DFT results

Ge2 In2 S1 Te4 in Cm, #8 (at 4 GPa) was studied in r²SCAN, where its density of states within about 0.2 eV of the Fermi level equals 0.261 states/eV per atom.
Fe3 Ni3 Si2 in Pmmm, #47 (-2% biaxial strain in the (100) plane) was studied in GGA-PBE, where its density of states within about 0.2 eV of the Fermi level equals 0.667 states/eV per atom, its spin polarisation near the Fermi level equals -58.40 %, its largest spin moment on one atom equals 2.072 μB, its energy relative to the unstrained cell equals 6.161 meV/atom and its mean in-plane stress, positive in tension equals -4.512 GPa.
N2 O3 Ti3 in Cm, #8 (-1% biaxial strain in the (010) plane) was studied in r²SCAN, where its longest distance from N to its first shell of neighbours equals 2.093 Å and its strain normal to the (010) plane equals 0.795 %.
Within optB88-vdW, Mo1 Si2 Ti1 in Pmc21, #26 (+2.25% biaxial strain in the (100) plane) is found to have a density of states within about 0.2 eV of the Fermi level of 0.824 states/eV per atom.
SbGaPAs in R3m was studied in GGA-PBE (remark: without LO-TO splitting), where its top optical phonon equals 331 cm⁻¹.
ordered Cd0.5Zn0.5BrI in Pmm2, #25 was studied in PBE+D3(BJ)+SOC (remark: doubtful), where its hole mass (harmonic mean over directions) equals 0.604 m_e.
Within WC, Ga3AlPBi3 in Cm is found to have a volume of 29.1 Å³ per atom.
FeCrGe in P63/mmc was studied in GGA-PBEsol, where its volume equals 12.4 Å³ per atom.